Computed values

With r2SCAN, we obtain for an Au substitutional on Mg (Au_Mg) in rock-salt MgO (global-minimum configuration found for each charge state) (remark: the spin is unsure; not checked against measurements) a donor level (1+/0) above E_v of 1.82 eV, a dε(+1/0)/dP, referenced to the VBM of 15 meV/GPa and a pressure coefficient of E_C − ε(+1/0) of 46 meV/GPa. With HSE06 on r2SCAN geometries, we obtain for an In atom (bonded to 5 O; 3.97 Å from the defect) at an O vacancy holding two H (charge 0; as two H on metals; the missing O was bonded to 2 In, 1 Ga and 1 Zn; nearest metals In at 2.1 Å, In at 2.1 Å, Ga at 2.3 Å, Zn at 2.8 Å and Ga at 3.3 Å) in amorphous InGaZnO_x (In/Ga/Zn molar ratio 3/1/2) (remark: such values missed their lab check, which had only other elements; a learned potential made the glass; includes a lasting rearrangement of the glass) a ¹¹⁵In quadrupolar coupling constant C_Q of -228 MHz.